Task: estimate the r2SCAN meta-GGA result for Ti2Ta4Ni2Si (I4/mcm).
Answer: mass per unit volume 11.55 g/cm^3, crystal binding energy relative to isolated atoms 6.51 eV per atom and density of states at the Fermi level 0.73 per eV per atom

Task: estimate the PET-OMat, harmonic (on a structure that the potential relaxed and DFT didn't) result for tetragonal Co1 H5 Mn2 (I4mm, No. 107).
Answer: minimum optical mode frequency at Γ from a machine-learning force field (MLFF, imaginary modes negative) -405 1/cm, highest zone-centre mode wavenumber from an ML force field neglecting LO/TO splitting 1610 1/cm, lowest phonon frequency at cell-doubling wavevectors from a machine-learning potential (negative if imaginary) -442 1/cm, MLIP minimum phonon frequency ω$_{min}$ (negative if imaginary, otherwise 0) -442 1/cm and highest phonon frequency from a machine-learned interatomic potential 1684 1/cm

Q: What does r2SCAN meta-GGA give for monoclinic Bi2 O5 Tc1 (C2/c, No. 15)?
A: The calculated band gap E$_{g}$ is 1.13 eV.

Q: What does DFT (PBE) give for tetragonal K1 S2 V1 (I$\bar{4}$2d, No. 122)?
A: The atomic volume is 26.9 Å³/atom.

Q: What does r2SCAN+U give for cubic K1 O6 U2 (Fm$\bar{3}$m, No. 225) (remark: the magnetic order is undecided)?
A: The magnetic moment is 0.11 μB/atom.

Task: estimate the r2SCAN meta-GGA result for V2Ni3Be (P63/mmc).
Answer: formation enthalpy -0.23 eV per atom

Q: What does r2SCAN+rVV10 give for Te2S3 (Pnma)?
A: The formation enthalpy is 0.14 eV per atom.

Task: estimate the r2SCAN meta-GGA result for Fe2TeSe3 (Pm).
Answer: mass per unit volume 7.46 g/cm^3 and crystal binding energy relative to isolated atoms 3.41 eV per atom

Q: What does r2SCAN+rVV10 give for CdHfN2 (P3m1)?
A: The formation enthalpy is -1.02 eV per atom.

Q: What does r2SCAN meta-GGA give for cubic Ca1 H6 K1 Ni2 (Fm$\bar{3}$m, No. 225)?
A: The formation enthalpy is -0.31 eV per atom.

Q: What does HSE06 hybrid DFT give for cubic Cd3 In2 O12 Si3 (Ia$\bar{3}$d, No. 230)?
A: The calculated direct band gap is 3.92 eV, the mass per unit volume is 6.04 g/cm^3 and the formation energy with respect to competing phases is 16 meV/atom.

Q: What does DFT (PBE) give for trigonal V$_{3}$HC$_{2}$O$_{2}$ (P$\bar{3}$m1, No. 164)?
A: The bulk elastic modulus is 252 GPa.

Task: estimate the r2SCAN meta-GGA result for orthorhombic B4 Mo1 Ti2 (Pmmn, No. 59).
Answer: atomic volume 9.6 Å³/atom

Task: estimate the r2SCAN meta-GGA result for monoclinic Ba1 Ge2 S4 (C2/m, No. 12).
Answer: atomic volume 31.7 Å³/atom

Task: estimate the r2SCAN+D4 result for orthorhombic bismuth antimonide (Pnma, No. 62).
Answer: atomic volume 33.1 Å³/atom

Q: What does r2SCAN+rVV10 give for EuI2 (P21/c)?
A: The magnetic moment is 2.33 μB/atom.

Q: What does r2SCAN meta-GGA give for tetragonal B1 C2 Lu2 (I4/mmm, No. 139)?
A: The calculated band gap E$_{g}$ is 0.00 eV.

Q: What does r2SCAN meta-GGA give for cubic Bi1 Te1 Th2 (Fm$\bar{3}$m, No. 225)?
A: The calculated band gap E$_{g}$ is 0.00 eV.

Task: estimate the r2SCAN+rVV10 result for Ag2TcCl6 (Fm-3m).
Answer: atomic volume 22.5 Å³/atom

Task: estimate the r2SCAN meta-GGA result for cubic Ni1 Zn3 (Fm$\bar{3}$m, No. 225).
Answer: magnetic moment 0.00 μB/atom

Task: estimate the DD-r2SCANH with spin-orbit coupling result for tetragonal Br6 O2 Rb8 (I4/mmm, No. 139).
Answer: calculated band gap E$_{g}$ 5.45 eV

Task: estimate the HSE06 hybrid DFT result for ilmenite-type calcium tin oxide.
Answer: calculated direct band gap 5.13 eV, mass per unit volume 5.15 g/cm^3 and formation energy with respect to competing phases -10 meV/atom
Experimentally, CaSnO3 (perovskite type, Pnma) has a density of 5.572 g/cm³ (X-ray cell volume).

Task: estimate the an optimally tuned hybrid (PBE-based) result for beta-BaCu$_{2}$S$_{2}$.
Answer: SR exact-exchange weight from optimal tuning 25.7 % and spread Ω of the Wannier function used in the optimal tuning 0.68 Å²

Q: What does r2SCAN+rVV10 fit to orders give for tetragonal Mn1 Na1 Sb1 (P4/nmm, No. 129) (transition: Néel)?
A: The paramagnetic Curie temperature θ$_{p}$ by total-energy mapping of magnetic orders is -1678 K, the magnon bandwidth from energy mapping is 127 meV and the magnon speed from a fit to the energies of magnetic configurations is 27.0 km s⁻¹.

Task: estimate the r2SCAN meta-GGA result for Mn3Fe2Ga2 (I4/mmm).
Answer: highest magnetic moment on any atom 3.46 μB, saturation magnetization 0.00 T, spin polarization ratio at the Fermi energy (absolute value) 0.0 % and lowest energy among non-FM spin configurations, referenced to FM -101.8 meV per magnetic atom

Task: estimate the r2SCAN meta-GGA result for Li2MnNi4Ga3 (R3m).
Answer: atomic volume 12.0 Å³/atom

Q: What does the learned potential PET-OMATPES, at its own relaxed structure and not DFT's give for tetragonal Br3 Gd8 O8 (P4/mmm, No. 123)?
A: The volume from machine-learning force field relaxation without DFT refinement is 20.01 Å³/atom, the E$_{form}$ (relaxed and evaluated with an ML potential) is -3.058 eV per atom and the distance to the convex hull for the structure optimised solely with a machine-learnt potential is 94 meV/atom.

Task: estimate the HSE06 hybrid DFT result for tetragonal Cu2 O2 Sr1 (I4/mmm, No. 139).
Answer: calculated band gap E$_{g}$ 2.81 eV
Experiment gives Cu2 O2 Sr1 (I41/amd) a band gap of 3.3 eV (298 K).

Q: What does r2SCAN meta-GGA give for zinc-blende silver(I) bromide?
A: The formation enthalpy is -0.42 eV per atom.
Experiment gives AgBr (Fm-3m) a formation enthalpy of -100.37 kJ/mol, or -0.52013 eV/atom (298 K).

Q: What does DFT (PBE) give for Tl2MnCl6 (Fm-3m)?
A: The highest magnetic moment on any atom is 2.72 μB, the saturation magnetization is 0.00 T and the lowest energy among non-FM spin configurations, referenced to FM is -5 meV per magnetic atom.

Q: What does r2SCAN+D4 give for Bi5Se2S3I5 (Cm)?
A: The atomic volume is 35.2 Å³/atom.

Task: estimate the DFT (PBE) result for alpha-MoSi2 (I4/mmm).
Answer: calculated band gap E$_{g}$ 0.00 eV